DFT results

With transition-state theory on r2SCAN+rVV10 (no better than guessing on published processes), we obtain for the initial uptake of tricarbonyl(trimethylenemethane)ruthenium with no inhibitor on dimerized Si(100) (2×1) with one Si-Cl bond on every dimer atom vs. a-SiO2 with [OH] = 4.1 nm⁻² (precursor gas at 10 Pa) (remark: this method missed its lab check on sticking probabilities; first steps on ideal surfaces, not a film's selectivity; one patch of a glass that a learned potential made; the reference surface relaxed to a lower form; the slab has a lower form; this approach missed its lab check on selectivity) a common logarithm of the Cl-terminated Si to SiO2 uptake-rate ratio at T = 150 °C of -14.2.